Within rev-vdW-DF2//r²SCAN+rVV10, tricarbonyl(trimethylenemethane)ruthenium adsorbed on a full inhibitor layer of CF3C2H4SH (bound by CF3C2H4SH → C3H4SF3* + ½ H2; 5.6 per nm²), less one molecule per cell, on bare TiN(100) (1.78 nm² cell) (remark: not checked against measurements; its electronic state is in doubt) is found to have a molecular adsorption energy (negative if bound) of -0.47 eV.
Within ωB97M-V//r²SCAN+rVV10, bis(ethylcyclopentadienyl)ruthenium adsorbed on a full inhibitor layer of octylphosphonic acid (bound by OctPO3H2 + OH* → PC8H18O3* + H2O; 4.1 per nm²) on a-SiO2 (4.1 OH/nm²) (1.45 nm² cell) (remark: not checked against measurements; one patch of a glass that a learned potential made; the slab has a lower form) is found to have a molecular adsorption energy (negative if bound) of -0.72 eV.
Within optB88-vdW//r²SCAN+rVV10, HfCl4 adsorbed on a full inhibitor layer of aniline (bound by aniline → C6H6N* + ½ H2; 3.5 per nm²) on (2×1) oxygen-covered W(110) surface (½ ML in threefold sites) (1.70 nm² cell) (remark: not checked against measurements) is found to have a molecular adsorption energy (negative if bound) of -0.49 eV.
Bis(acetylacetonato)dicarbonylruthenium adsorbed on a full inhibitor layer of acetylacetone (enol) (bound by Hacac → C5H7O2* + ½ H2; 2.5 per nm²) on bare Ru(0001) (1.57 nm² cell) was studied in optB88-vdW//r²SCAN+rVV10 (remark: not checked against measurements; the adsorbed precursor has a lower state, perhaps behind a barrier; the inhibitors move aside, over an unknown barrier), where its molecular adsorption energy (negative if bound) equals -0.92 eV.